{"formula": "AuCu4Mg3Zn", "sg": "Fmm2", "xc": "optB86b-vdW", "mean density of states in a window of roughly ±0.2 eV centred on EF [states/eV per atom]": 0.292}
{"formula": "CaPdSnGe", "sg": "R3m", "case": "cell parameters taken from CaPdGaGe", "xc": "revTPSS", "mean density of states in a window of roughly ±0.2 eV centred on EF [states/eV per atom]": 0.420, "average electron speed at the Fermi level [10⁵ m/s]": 5.605}
{"formula": "MnNbZn6", "sg": "P4/mmm", "xc": "r2SCAN+rVV10", "mean density of states in a window of roughly ±0.2 eV centred on EF [states/eV per atom]": 0.366, "spin polarization near the Fermi level [%]": -19.04, "maximum site-projected spin moment [μB]": 3.512}
{"formula": "TiCrAl6", "sg": "P4/mmm", "xc": "TM", "mean density of states in a window of roughly ±0.2 eV centred on EF [states/eV per atom]": 0.422, "spin polarization near the Fermi level [%]": -10.00, "maximum site-projected spin moment [μB]": 2.076}
{"formula": "In4AlN3Sb2", "sg": "Imm2", "xc": "DFT-r2SCAN", "mean density of states in a window of roughly ±0.2 eV centred on EF [states/eV per atom]": 0.166}
{"formula": "ScBi2Se4", "sg": "R-3m", "xc": "DFT-HSE06", "mean density of states in a window of roughly ±0.2 eV centred on EF [states/eV per atom]": 0.383}
{"formula": "PtZn8", "sg": "I4/mmm", "xc": "DFT-PBEsol", "mean density of states in a window of roughly ±0.2 eV centred on EF [states/eV per atom]": 0.248}
{"formula": "Ni5Al3", "sg": "Cmmm", "xc": "DFT-PBEsol", "mean density of states in a window of roughly ±0.2 eV centred on EF [states/eV per atom]": 0.475}